Simulation summary

When Fe₄Zn [I4/m] is calculated with r2SCAN, the imaginary dielectric function ε2 (interband only) at 3 eV is 13 and the imaginary dielectric function ε2 (interband only) at 5 eV is 5.3.
When Sr7V4Te12O41 [P-1] is calculated with r2SCAN, the linear pressure coefficient of Eg is -85.3 meV/GPa, the calculated V(dE_g/dV) is 3.27 eV, the calculated direct-gap volume deformation potential aV is 3.22 eV and the bulk modulus of elasticity is 38.3 GPa.
When LaCu₃Ti₄O₁₂ [Im-3] is calculated with r2SCAN+U, the average La Bader charge is 2.11 e, the average Cu Bader charge is 1.10 e, the average Ti Bader charge is 2.37 e and the average O Bader charge is -1.24 e.
When Y₃Ir₂Cu₂Si₄ [Immm] is calculated with r2SCAN, the ⟨V_Bader⟩(Y) is 15.2 Å3, the ⟨V_Bader⟩(Ir) is 21.4 Å3, the ⟨V_Bader⟩(Cu) is 18.6 Å3 and the ⟨V_Bader⟩(Si) is 17.0 Å3.